- OH(ads) on bare α-phase Al2O3(1-102), associative (non-dissociative) adsorption at 0.82 nm⁻²: r2SCAN+rVV10 (remark: the gap nearly closes, so it's sensitive to the cell and method) surface distortion energy 0.76 eV, molecular deformation energy on adsorption 0.00 eV, interaction energy between the distorted adsorbate and distorted surface -2.40 eV, non-local van der Waals contribution to the adsorption energy -0.10 eV, change in zero-point energy upon adsorption 0.13 eV, top harmonic vibrational wavenumber of the adsorbate 3550 cm-1
- ZrCl4/β-Si3N4(10-10) (clean surface), associative (non-dissociative) adsorption at 0.76 nm⁻²: r2SCAN+rVV10 (remark: the gap nearly closes, so it's sensitive to the cell and method; at best metastable, as a reacted form is lower in r2SCAN+rVV10) surface distortion energy 0.26 eV, molecular deformation energy on adsorption 0.13 eV, interaction energy between the distorted adsorbate and distorted surface -1.17 eV, non-local van der Waals contribution to the adsorption energy -0.36 eV, change in zero-point energy upon adsorption 0.02 eV, top harmonic vibrational wavenumber of the adsorbate 450 cm-1
- C2H4 adsorbed on W(110)-(2×1)-O with 0.5 ML O in threefold hollows, associative (non-dissociative) adsorption at 0.88 nm⁻²: r2SCAN+rVV10 surface distortion energy 0.25 eV, molecular deformation energy on adsorption 1.98 eV, interaction energy between the distorted adsorbate and distorted surface -3.71 eV, non-local van der Waals contribution to the adsorption energy -0.35 eV, change in zero-point energy upon adsorption 0.04 eV, top harmonic vibrational wavenumber of the adsorbate 3112 cm-1
- SF6/GaAs(110), clean surface, associative (non-dissociative) adsorption at 0.74 nm⁻²: r2SCAN+rVV10 (remark: at best metastable, as a reacted form is lower in r2SCAN+rVV10) surface distortion energy 0.00 eV, molecular deformation energy on adsorption 0.01 eV, interaction energy between the distorted adsorbate and distorted surface -0.29 eV, non-local van der Waals contribution to the adsorption energy -0.21 eV
- HCOOH on fluorinated monoclinic ZrO2(-111) with 18.0 F/nm², associative (non-dissociative) adsorption at 0.75 nm⁻²: r2SCAN+rVV10 (remark: the surface is metastable, as it has a lower form; a bond of the surface opens) surface distortion energy 0.68 eV, molecular deformation energy on adsorption 0.15 eV, interaction energy between the distorted adsorbate and distorted surface -2.06 eV, non-local van der Waals contribution to the adsorption energy -0.23 eV, change in zero-point energy upon adsorption 0.07 eV, top harmonic vibrational wavenumber of the adsorbate 3143 cm-1
- clean monoclinic HfO2(001) substrate after NF3 adsorption, associative (non-dissociative) adsorption at 0.95 nm⁻²: r2SCAN+rVV10 (remark: the surface is metastable, as it has a lower form; at best metastable, as a reacted form is lower in r2SCAN+rVV10) surface distortion energy 0.05 eV, molecular deformation energy on adsorption 0.19 eV, interaction energy between the distorted adsorbate and distorted surface -0.75 eV, non-local van der Waals contribution to the adsorption energy -0.21 eV, change in zero-point energy upon adsorption 0.02 eV, top harmonic vibrational wavenumber of the adsorbate 1058 cm-1
- Cu(110) with adsorbed MoO2Cl2 and no other surface species or termination layer, associative (non-dissociative) adsorption at 0.93 nm⁻²: r2SCAN+rVV10 (remark: partly dissociated, with a bond stretched by over 18%; at best metastable, as a reacted form is lower in r2SCAN+rVV10) surface distortion energy 0.22 eV, molecular deformation energy on adsorption 4.93 eV, interaction energy between the distorted adsorbate and distorted surface -8.05 eV, non-local van der Waals contribution to the adsorption energy -0.63 eV, change in zero-point energy upon adsorption 0.00 eV, top harmonic vibrational wavenumber of the adsorbate 825 cm-1
- Si(OEt)4 adsorbed on fluorinated rutile TiO2(110), with 5.2 terminal F and 5.2 bridging F per nm², associative (non-dissociative) adsorption at 0.87 nm⁻²: r2SCAN+rVV10 (remark: the surface is metastable, as it has a lower form; a bond of the surface opens) surface distortion energy 1.65 eV, molecular deformation energy on adsorption 0.55 eV, interaction energy between the distorted adsorbate and distorted surface -3.87 eV, non-local van der Waals contribution to the adsorption energy -0.61 eV
- CO adsorbed on AlN(0001), with OH on three in four of the top Al atoms and H2O on the rest, coverage 1.00 per nm², intact: r2SCAN+rVV10 (remark: the slab has an unscreened polarization field; the surface is metastable, as it has a lower form) surface distortion energy 0.03 eV, molecular deformation energy on adsorption 0.00 eV, interaction energy between the distorted adsorbate and distorted surface -0.20 eV, non-local van der Waals contribution to the adsorption energy -0.09 eV, change in zero-point energy upon adsorption 0.03 eV, top harmonic vibrational wavenumber of the adsorbate 2193 cm-1
- EtSH adsorbed on GaN(10-10), with one NH2 on each top Ga and one H on each top N, associative (non-dissociative) adsorption at 1.01 nm⁻²: r2SCAN+rVV10 surface distortion energy 0.03 eV, molecular deformation energy on adsorption 0.02 eV, interaction energy between the distorted adsorbate and distorted surface -0.57 eV, non-local van der Waals contribution to the adsorption energy -0.26 eV
- Sn(NMe2)4 adsorbed on Ge(100)-(2×1), with one H on each dimer atom, coverage 0.78 per nm², intact: r2SCAN+rVV10 (remark: at best metastable, as a reacted form is lower in r2SCAN+rVV10) surface distortion energy 0.01 eV, molecular deformation energy on adsorption 0.02 eV, interaction energy between the distorted adsorbate and distorted surface -0.73 eV, non-local van der Waals contribution to the adsorption energy -0.57 eV
- trimethylsilyldimethylamine adsorbed on unpassivated ruthenium (10-10), associative (non-dissociative) adsorption at 1.09 nm⁻²: r2SCAN+rVV10 (remark: at best metastable, as a reacted form is lower in r2SCAN+rVV10) surface distortion energy 0.06 eV, molecular deformation energy on adsorption 0.28 eV, interaction energy between the distorted adsorbate and distorted surface -2.28 eV, non-local van der Waals contribution to the adsorption energy -0.78 eV